Task: estimate the GGA-PBEsol result for MgCuTeF in P4/nmm.
Answer: theoretical min. direct gap 0.236 eV